Simulation summary

[PET-OMAD-S+D3(BJ) (machine-learned potential)] SnSi5C6 (space group Cm), neutral C interstitial, 24-atom supercell, referenced to the pure elements: formation energy E_f = 5.45 eV
[LAK] InCu7O4 (space group C2/m), neutral In interstitial, 36-atom supercell, referenced to the pure elements (remark: doubtful: it includes the strain energy of another functional's geometry): formation energy E_f = 1.86 eV